Within GLLB-SC, rhombohedral Pb3Cl3I2Br (R3, no. 146) is found to have a hole mass (harmonic mean over directions) of 1.081 m_e.